crystal  space group  system  functional  remark  result
tetragonal FePt2(001) surface  I4/mmm, No. 139  22.6 Å thick  DFT-r2SCAN  -  surface formation energy 1.60 J/m²
monoclinic WSb2S(010) surface  C2/m, No. 12  6.4 Å thick  DFT-HSE06  doubtful: it includes the strain energy of another functional's geometry  surface formation energy 0.92 J/m²
rhombohedral In5NP4(11-20) surface  R3m, No. 160  4.0 Å thick  HISS  -  calculated direct gap Eg,dir 2.828 eV
monoclinic ScNiAl4  P21/m, No. 11  -  DFT-PBEsol  -  electronic density of states near the Fermi level (within about 0.4 eV) 0.331 states/eV per atom